We ran TASK on r2SCAN+rVV10 geometries on a shorted metal-ferroelectric-metal structure of Pca2_1 Hf₀.₅Zr₀.₅O₂(001) with Ti-terminated TiN(111) as top and bottom electrodes (8 cation planes thick, ordered alloy, rock-salt TiN strained to fit the film, abrupt single-domain model, polarization counted from cubic fluorite, with 1/2 N added for each outermost cation at its top interface, at the top electrode) (remark: the same calculation in r2SCAN+rVV10 missed its lab check; a band edge is near the Fermi level in r2SCAN+rVV10, so carriers may spill into the film; includes any change in the interface's bonding) and found that its change in the electron barrier on polarization switching (pointing away from the electrode minus toward it) is 1.08 eV.
We ran r2SCAN on an N dangling bond (backed by two Si) near the interface of Si3N4 on the polar faces of Al0.25Ga0.75N (5.2 Å into the amorphous Si3N4 from interface 1, the metal face, (0001), of Al0.25Ga0.75N against Si3N4, total charge +1, reaction: N-H + H on an anion → bare N + H2) (remark: one path at one site in one model; the bonds that change differ from those named; not checked against measurements) and found that its energy of the initial state relative to the neutral dangling bond alone, H2 in the gas and a hole at the valence edge of Al0.25Ga0.75N is -4.57 eV and its energy of the final state relative to the neutral dangling bond alone, H2 in the gas and a hole at the valence edge of Al0.25Ga0.75N is -0.87 eV.
We ran r2SCAN on r2SCAN+rVV10 geometries on a Cl atom (in Cl4Ta; bonded to Ta) of the adsorbed product of the step O-H* + TaCl5 → O-TaCl4* + HCl on SiO₂(101) (α-cristobalite, single SiOH: 4.9 nm⁻²) (adsorbed at a surface density of 0.61 × 10¹⁴ per cm²) (remark: the product may have lower forms) and found that its Bader charge of Cl (ground state) is -0.47 e, its Bader charge of Cl (with the core hole, counting its charge) is 0.14 e and its adsorbate's gain of Bader electrons with the core hole (which overstates the charge transfer) is 0.18.
When bcc W(110) roughened by a compact island of about half a monolayer of its own atoms (in-plane cell area 114 Å²) is calculated with r2SCAN (remark: not checked against measurements), the fraction of reflected electrons that keep their in-plane wavevector is 0.31 and the fraction of electrons reflected into another band is 0.35.
When acac adsorbed on Ir(111) (acac: acetylacetonate) is calculated with rev-vdW-DF2 (remark: this method missed its lab check), the formation energy (against CH4(g), H2O(g) and H2(g)) is 4.19 eV.
When the etch step (*C)3SiH + H2O(g) + H2O(g) → (*C)3Si(OH) + H2(g) + H2O(g) (H2O replacing H, with a second H2O as the proton's relay) on 4H-SiC(0001), with one H on each top Si atom (0.98 nm² cell) is calculated with r2SCAN+rVV10 (remark: on the hexagonally stacked one of this polytype's two terraces), the highest occupied level of the slab (before the step, relative to vacuum) is -6.13 eV, the lowest unoccupied level of the slab (before the step, relative to vacuum) is -3.29 eV and the change in the cell's outward dipole (at the transition state, from the surface before the step) is 0.43 e Å.
We ran PBEsol on rescaled r2SCAN geometries (VASP) on S substituting for P at the (110) antiphase boundary in gallium(III) phosphide (F-43m, no. 216) (laterally shifted from the ideal geometry, q = +1, referenced to the corresponding bulk site) (remark: not checked against measurements) and found that its site energy (1.0 Å from the fault's middle, beside 1 P and 3 Ga) is 0.519 eV and its site energy (2.9 Å from the fault's middle, beside 4 Ga) is -0.059 eV.
When a surface Cu atom (bonded to H and 9 Cu, and to Ge of the adsorbate; 0.1 Å above the adsorbate-free surface's top heavy atom; one of 2 alike) beside intact adsorbed GeH2 on bare Cu(111) (coverage 1.14 per nm²) is calculated with PBEsol ΔSCF on r2SCAN+rVV10 geometries (remark: its lab check passed, but had no case like this; at best metastable, as a reacted form is lower), the core-level Cu 2p3/2 binding energy (from the Fermi level, calibrated to one measured line) is 932.97 eV and the core-level Cu 2p3/2 binding-energy shift (relative to the substrate's own line) is 0.16 eV.
We ran LAK on r2SCAN geometries on an O atom (bonded to 2 In, 1 Ga and 1 Zn; 2.99 Å from the defect) at an O vacancy holding two H (charge +2; as one H on metal and a hydroxyl; the missing O was bonded to 1 In, 1 Ga and 1 Zn; nearest metals Ga at 1.8 Å, In at 2.4 Å, Zn at 2.5 Å, Zn at 3.0 Å and Ga at 3.6 Å) in amorphous InGaZnO4 (remark: such values missed their lab check; a learned potential made the glass) and found that its quadrupole coupling C_Q of ¹⁷O is -1.93 MHz.
When S on the Al site at the (101)[010] symmetric tilt grain boundary in θ-CuAl₂ (area per solute atom of 0.92 nm²) is calculated with PBEsol (remark: not checked against measurements; a lower structure of the clean boundary exists), the Rice-Wang change in the work of separation per solute atom (negative if embrittling) (solute left where the cleavage finds it) is -0.61 eV.
When Ti(CH₃NCH₂)(N(CH₃)₂)Cl₂/Al-terminated Al₃Ti(110) is calculated with optB88-vdW//rev-vdW-DF2 (remark: the same calculation in rev-vdW-DF2 missed its lab check), the formation energy (against Ti(s), CH4(g), NH3(g), HCl(g) and H2(g)) is -1.86 eV.
When the gas-phase dissociation SiBr(NMe2)⁺ → SiBr⁺ + NMe2 is calculated with ωB97M-V//ωB97X-D3(BJ) (remark: not checked against measurements), the dissociation energy at 0 K is 2.61 eV.
When a substitutional Mo impurity at a lattice site 4.6 Å beneath the (111) surface of Pt is calculated with RPBE on rescaled rev-vdW-DF2 geometries (remark: the same calculation in rev-vdW-DF2 missed its lab check on pure metals), the substitution energy (Mo taken from solid Mo, Pt returned to solid Pt) is -1.76 eV.
We ran HSE06 on Co on Se's site in free-standing monolayer 2H-MoSe2 (remark: a hybrid suits the metal reservoir poorly; a lower bound, as the guest's own compounds aren't counted; not checked against measurements) and found that its formation energy when neutral (Mo-rich, with Co from hcp Co) is 2.03 eV and its formation energy when neutral (Se-rich, with Co from hcp Co) is 3.18 eV.
We ran transition-state theory on r2SCAN+rVV10 on one triplet O2 molecule in organosilicate glass (SiCOH) with 25% of its bridges as Si-CH₂-Si (Si₃₂C₁₆O₄₈H₃₂ model) (at the bottleneck of one cell, ring of 8 Si, 2 C and 6 O atoms, centered 1.67 Å from the nearest atom of the unperturbed glass, shortest contact O–H 2.32 Å) (remark: not checked against measurements; the glass is a bond-switching model; the search can miss sites where the gas takes an electron or reacts; uncertain by an order of magnitude or more; a real film may be far more permeable) and found that its log10 of the permeability in mol/(m s Pa) (that cell's, dilute gas, 25 °C) is -21.6, its log10 of the permeability in mol/(m s Pa) (that cell's, dilute gas, 200 °C) is -19.0 and its log10 of the permeability in mol/(m s Pa) (that cell's, dilute gas, 400 °C) is -17.6.
When a Zn atom (bonded to 4 O; 3.59 Å from the defect) at an O vacancy (charge +2; the missing O was bonded to 4 Zn; nearest metals Zn at 2.4 Å, Zn at 2.5 Å, Zn at 2.6 Å, Zn at 2.6 Å and Zn at 3.3 Å) in amorphous In-Zn mixed oxide with a molar In-to-Zn ratio of 1:3 is calculated with r2SCAN (remark: not checked against measurements; a learned potential made the glass; includes a lasting rearrangement of the glass; without the cell's charged background, about 0.2 eV higher per unit of positive charge; with the core hole its sign may differ), the initial-state Zn 1s binding-energy shift (relative to its element's mean in the defect-free film) is -0.14 eV and the initial-state Zn 1s binding-energy shift (relative to the same atom without the defect) is -0.44 eV.